Formula; Case; Theory; Remark; Transition-state level on the energy profile, with the gas-phase reactant as zero [eV]
reaction HCOOH* → HCO* + OH* on Ru(0001) precovered with 1.3 dmpd per nm²; 1.59 nm² cell, dmpd: 2,4-dimethylpentadienyl; r2SCAN+rVV10//rev-vdW-DF2; "the same calculation in rev-vdW-DF2 missed its lab check on clean surfaces' barriers; any barrier to entering the layer is left out"; -0.74
the reaction HCOOH* → HCO* + OH* on Rh(211) precovered with 1.7 (EtCp) per nm²; 1.78 nm² cell; rev-vdW-DF2; "this method missed its lab check on clean surfaces' barriers; any barrier to entering the layer is left out"; -0.41
Ir(CH2CHCH2)(CO)3* → Ir(CH2CHCH)(CO)3* + H* on Ir(211) precovered with 7.7 O/nm²; cell cross-section 1.82 nm^2; RPBE//rev-vdW-DF2; "a lower path, on which other bonds change too, may exist; the path may rise further; only an estimate, as no saddle converged"; 1.60
the reaction HCHO* → HCO* + H* on Mo(110) precovered with 6.2 I per nm²; 1.12 nm² cell; r2SCAN+rVV10//rev-vdW-DF2; "the same calculation in rev-vdW-DF2 missed its lab check on clean surfaces' barriers; any barrier to entering the layer is left out"; -1.24